crystal & case & theory & remark & net Mo GPC at 100 °C [atoms/nm²] & net Mo GPC at 200 °C [atoms/nm²] \\
\hline
thermal ALD of Mo on Mo(110) from Mo(PhEt)2, then O3, then H2 & doses: 10 Pa for 2 s then 100 Pa for 10 s then 100 Pa for 10 s, with 5 s purges, PhEt: ethylbenzene & a mean-field microkinetic model on r2SCAN+rVV10//rev-vdW-DF2 (worse than guessing on published processes) & this model missed its lab check; the model has no sink for the precursor's carbon, so any that stays limits growth; saturation is unsure, as dense layers rebuild the surface; no growth of Mo, with solid MoO2 favoured; that may be false, as this functional puts deposition too far uphill & 0.00 & 0.00 \\